Computed values

DFT (r2SCAN) gives monoclinic Zr3CaSr2N6 (C2/m, monoclinic) an energy of formation of -1.62 eV per atom.

N12 gives tetragonal In2SSe2 (I4_1md, tetragonal) (remark: doubtful: it includes the strain energy of another functional's geometry) an energy of formation of -0.45 eV per atom.

DFT (r2SCAN) gives SnSi2Ge3 (Cm) an energy of formation of 0.05 eV per atom.

DFT (LDA) predicts that trigonal In3As2Sb (P3m1, trigonal) (remark: doubtful: it includes the strain energy of another functional's geometry) has an energy of formation of -0.14 eV per atom.

DFT (LDA) gives tetragonal lithium strontium orthosilicate (I-42m, tetragonal) (remark: doubtful: it includes the strain energy of another functional's geometry) an energy of formation of -3.01 eV per atom.

DFT (LDA) gives monoclinic SnW2SeS4Te (Cm, monoclinic) (remark: doubtful: it includes the strain energy of another functional's geometry) an energy of formation of -0.45 eV per atom.

OFR2 predicts that monoclinic ZrHfSe4 (C2/m, monoclinic) (remark: doubtful: it includes the strain energy of another functional's geometry) has an energy of formation of -1.46 eV per atom.

hybrid DFT (HSE06) gives triclinic RuW (P-1, triclinic) (remark: doubtful: it includes the strain energy of another functional's geometry) an energy of formation of 0.09 eV per atom.

r²SCAN+D3(BJ) gives orthorhombic GaAl2In2P4As (Imm2, orthorhombic) an energy of formation of -0.52 eV per atom.

DFT-PBEsol predicts that chalcopyrite AlGaAs2 has an energy of formation of -0.37 eV per atom.

SCAN gives hexagonal ZnSrOTe (P6_3mc, hexagonal) an energy of formation of -1.81 eV per atom.

hybrid DFT (HSE06) predicts that cubic Al4NbZr (F-43m, cubic) (remark: doubtful: it includes the strain energy of another functional's geometry) has an energy of formation of -0.48 eV per atom.